DFT results

According to DFT-PBEsol, ZnPdZrHf (#99) has a lowest zone-center optical phonon frequency (negative if imaginary) of 93.09 cm⁻¹.
At the DFT-PBEsol level, Al2GaBSb4 (#160) shows a lowest zone-center optical phonon frequency (negative if imaginary) of 38.81 cm⁻¹.
At the DFT-HSE06 level, FeCa2O3 (#71) (remark: doubtful) shows a lowest zone-center optical phonon frequency (negative if imaginary) of -62.13 cm⁻¹.
At the PET-OMat-S (machine-learned potential) level, AgIrCaBaN (#74) (-1% biaxial strain in the (001) plane) shows a lowest zone-center optical phonon frequency (negative if imaginary) of 15.30 cm⁻¹.